r²SCAN on HSE06 geometries gives a copper–lanthanum defect pair (Cu<sub>i</sub>–La<sub>Hf</sub>) in monoclinic HfO<sub>2</sub> (charge -1, spin 1/2, about C1 symmetry, nucleus: Hf with 7 O at 2.03 to 2.29 Å, 4.31 Å from the atom with the most spin) (remark: hardly checked against measurements for such a metal; this charge is never the stable one; the orbital term is left out, and may be large; the isotropic part lacks core polarization) an isotropic component of the ¹⁷⁷Hf hyperfine tensor of 46.8 MHz and an axial part (A∥ − A<sub>iso</sub>)/2 of the ¹⁷⁷Hf hyperfine tensor of 1.32 MHz.